{"compound": "HgSc2Se4", "space_group": "#227", "method": "r2SCAN+rVV10", "volume per atom [Å³/atom]": 25}
{"compound": "CdI3", "space_group": "#5", "method": "r2SCAN+rVV10", "volume per atom [Å³/atom]": 41}
{"compound": "Y2Au4Zn5", "space_group": "#69", "method": "r2SCAN", "volume per atom [Å³/atom]": 19}
{"compound": "La3InTe2", "space_group": "Immm", "method": "r2SCAN+rVV10", "volume per atom [Å³/atom]": 34}